Calculated properties

[PET-MAD-S 1.6 (machine-learned potential)] alpha-AlF3 [R-3c], +1.5% shear strain between [1-100] and [11-20]: total energy per atom referenced to zero strain = 0.605 meV per atom, shear stress component = 1.200 GPa